HI on unpassivated, bare Ru(0001), coverage 0.99 per nm², reacted: split into I (on Ru) and H (on Ru), 1 I-H bond opened / rev-vdW-DF2 (remark: the same calculation in r2SCAN+rVV10 missed its lab check; other products may be lower) / reactive adsorption energy from the gas (negative if exothermic) -3.20 eV
RhCp(CO) adsorbed on Rh(111) / r2SCAN+rVV10//rev-vdW-DF2 (remark: the same calculation in rev-vdW-DF2 missed its lab check; the slab's lower magnetic state isn't used) / formation energy (against Rh(s), CH4(g), H2O(g) and H2(g)) 6.28 eV
HBr-induced splitting of Ge(OH)₃-OGe(OH)₃ (GeO₂ model cluster) at its Ge–O bond under aqueous conditions, associative reaction path, 1 M etchant as a preformed complex, 3 added explicit waters / ωB97M-V/SMD//B3LYP-D4 (remark: this method missed its lab check) / electronic energy of the reactant complex relative to the separated reactants -63.8 kJ/mol / electronic energy of the first transition state relative to the separated reactants (Ge-Br forms) -41.2 kJ/mol / electronic energy of the first intermediate relative to the separated reactants (adduct) -48.4 kJ/mol / electronic energy of the second transition state relative to the separated reactants (H transfer) -38.0 kJ/mol / electronic energy of the second intermediate relative to the separated reactants (adduct) -49.8 kJ/mol / electronic energy of the third transition state relative to the separated reactants (Ge-O breaks) -36.5 kJ/mol
adsorbed H₂O₂ on a bare monoclinic ZrO₂ (1̄11) surface, coverage 0.75 × 10¹⁴ cm⁻², molecular state / r2SCAN+rVV10 (remark: at best metastable, as a reacted form is lower in r2SCAN+rVV10) / shortest bond from adsorbate O to surface Zr 2.28 Å / shortest hydrogen bond (O-H···O, from the adsorbate's H to the acceptor) 1.48 Å / largest change in O-H bond length on adsorption 0.086 Å / largest change in O-O bond length on adsorption 0.001 Å
MIM capacitor of t-phase (P42/nmc) ZrO₂ (100) with its Ti-terminated TiN(111) top and bottom electrodes shorted, 8 cation planes thick, clamped to the polar phase's lattice, pseudocubic indices, fourfold axis in the plane along the polar phase's long axis, rock-salt TiN strained to fit the film, abrupt single-domain model / r2SCAN+rVV10 (remark: the same calculation in HSE06 missed its lab check; a band edge is near the Fermi level in r2SCAN+rVV10, so carriers may spill into the film) / electron barrier (mean of both interfaces) 0.29 eV / hole barrier (mean of both interfaces) 4.35 eV
reaction SiN(CH3)2* → N(CH3)2* + Si* on Si-terminated tetragonal WSi2(112) / harmonic transition-state theory on optB88-vdW//rev-vdW-DF2 (remark: the same calculation in rev-vdW-DF2 missed its lab check on barriers; no saddle, as the path falls straight to the products) / log10 of the backward rate constant in s⁻¹ (300 °C, per site at unit coverages) 8.1
baddeleyite-type hafnium dioxide, point defect Cr_Hf, most stable geometry for each charge state / r2SCAN meta-GGA (remark: the supercell may bias an open shell's anisotropy; not checked against measurements) / slope of the formation energy with tensile biaxial strain in the (001) plane (charge -1, Fermi level at the valence band top) 76 meV/% / slope of the formation energy with tensile strain under uniaxial stress along [100] (charge -1, Fermi level at the valence band top) -31 meV/%
BPSG (Si₂₈B₆P₄O₇₅ model, Si:B:P = 14:3:2), reaction P=O + HF → P(F)-OH of one molecule with one P=O bond, at one 1.45 Å double bond between the attacked P (bonded to 4 O) and O (bonded to 1 P), selected for its low transition state / r2SCAN+rVV10 (remark: this method missed its lab check on reaction energies; the glass is a bond-switching model) / free energy of reaction (each gas at 1 bar, 25 °C) 0.52 eV / free energy of reaction (each gas at 1 bar, 400 °C) 1.11 eV / free energy of reaction (each gas at 1 bar, 900 °C) 1.88 eV
ZnZr₂ (space group No. 139), r²SCAN geometry / PBEsol + Boltzmann transport with a constant mean free path (remark: the same calculation in r2SCAN missed its lab check; the lattice has imaginary phonons at 295 K in one or more functionals) / ordinary weak-field Hall coefficient at 295 K (negative if electron-like) (field along a) -0.762 ×10⁻¹⁰ m³/C / ordinary weak-field Hall coefficient at 295 K (negative if electron-like) (field along c) -0.755 ×10⁻¹⁰ m³/C / ordinary weak-field Hall coefficient at 295 K (negative if electron-like) (averaged over directions) -0.759 ×10⁻¹⁰ m³/C
aqueous In-O scission with the HF/H₃O⁺ pair as the etchant (In(OH)₂(H₂O)-OIn(OH)₂(H₂O) cluster for In₂O₃), route starting with metal binding of the new group, in 1 M pre-associated etchant with 3 extra explicit solvent waters / r2SCAN-D4/SMD//B3LYP-D4 (remark: this method missed its lab check; the metal has fewer neighbors than in many solids, so may react far more easily than its film; the metal may hold too few waters; ωB97M-V's barriers on metals are below measured ones; forms with a further bridge, which can be much lower, were left out) / Gibbs energy barrier at 25 °C (largest rise from the reactants or any minimum reached first) 62.7 kJ/mol / log10 of the Eyring rate per bond in s⁻¹ (25 °C, 1 mol/L of preassociated etchant) 1.8
aqueous conversion of [Cr(H2O)6]²⁺ (octahedral, quintet) to [Cr(H2O)5]²⁺ (square pyramidal, quintet), equation balanced using liquid H2O / r2SCAN-D4/SMD//B3LYP-D4 with no outer waters (remark: not checked against measurements) / standard Gibbs energy change at 25 °C 0.4 kJ/mol
hydrogenated amorphous silicon carbonitride (a-SiCN:H, 39 at.% H, Si₃₆N₂₂C₂₈H₅₄ cell), one H2 molecule, most favorable site in one cell, center to nearest glass atom 2.61 Å before insertion, shortest contact after insertion 2.62 Å for H–H, no thermal motion / r2SCAN+rVV10 (remark: the glass is a bond-switching model) / harmonic wavenumber of the guest with the glass held still (highest mode) 4340 cm-1 / harmonic wavenumber of the guest with the glass held still (2nd highest mode) 220 cm-1 / harmonic wavenumber of the guest with the glass held still (3rd highest mode) 160 cm-1
bare Mo(110) versus bare amorphous HfO2, initial uptake of MoCl5 after the inhibitor aniline (100 Pa; a full layer wherever it stays), at 10 Pa precursor / transition-state theory on optB88-vdW//r2SCAN+rVV10 (no better than guessing on published processes) (remark: r2SCAN+rVV10 missed its lab check on sticking probabilities; first steps on ideal surfaces, not a film's selectivity; one patch of a glass that a learned potential made; this approach missed its lab check on selectivity; uptake on bare HfO2 may be too high) / log10 of the uptake rate on Mo(110) over that on bare HfO2 (550 °C) -2.0
a-InGaZnO₄ (cooled at 3 K/ps) with interstitial O, charge -1, with O bonded to Zn at 1.98 Å, In at 2.15 Å, In at 2.20 Å, Ga at 2.29 Å / r2SCAN meta-GGA (remark: a learned potential made the glass) / Bader charge of that O -1.08 e
uncoated TiN(100) substrate, ordered monolayer of the sulfonic acid C12H26O3S (R-SO3H → RSO3* + ½ H2, R = dodecyl), packing density 3.74 molecules/nm², 1 per supercell / r2SCAN+rVV10 on rev-vdW-DF2 geometries (remark: not checked against measurements) / reaction energy per molecule (from the uncoated surface and the gas, negative if favourable) -3.87 eV / work function of the uncoated surface 2.80 eV
the aqueous cleavage of the Si-Si bond of SiH2(OH)-SiH3 (a cluster model of silicon) by HF2⁻, 3 further explicit waters, etchant at 1 mol/L, associative path / ωB97M-V/SMD//B3LYP-D4 (remark: this method missed its lab check) / Gibbs energy of the product complex relative to the separated reactants (25 °C) -113.0 kJ/mol